DFT results

r²SCAN+rVV10 gives AgAtCl₅ (space group P1̄) a convex hull distance ΔE_hull of 40 meV/atom, a calculated density of 3.55 g/cm^3 and a SOC-corrected formation energy of -0.516 eV atom⁻¹.
r²SCAN+rVV10 predicts that InZrS2 (space group R-3m) has a number of 5s electrons per indium atom in filled states of 1.5, an occupied In 5s band center relative to the Fermi level of -4.39 eV, a number of 5p electrons per indium atom in filled states of 1.4, a number of 4d electrons per zirconium atom in filled states of 2.8, a number of 3p electrons per sulfur atom in filled states of 4.6 and an occupied S 3p band center relative to the Fermi level of -4.07 eV.